Computed values

Calculations on Ni(CH2CHCH2) adsorbed at 8.6 SiCl nm⁻² precoverage on the Ni-terminated δ-Ni2Si(100) surface (axes b<a<c) (1.05 nm² cell) with r2SCAN+rVV10//rev-vdW-DF2 (remark: the same calculation in rev-vdW-DF2 missed its lab check on clean surfaces; the layer rearranges into a lower form than its reference; it binds differently on the clean surface) yield a change in adsorption energy from the clean surface (positive if weaker) of 2.03 eV.
With RPBE on r2SCAN geometries, we obtain for Pd migration by the vacancy mechanism in TiSi2 [Cmcm] (on Ti's site, paired with a vacancy of Ti, axes a < c < b) (remark: not checked against measurements; activation energies built on it missed their lab check) a migration barrier (along [001]) of 3.81 eV, a upper bound on the migration barrier (within the (010) plane) of 4.43 eV, a upper bound on the migration barrier (in all three dimensions) of 5.64 eV and a top of the highest hop in which the guest moves (above the lowest guest-vacancy pair) of 3.81 eV.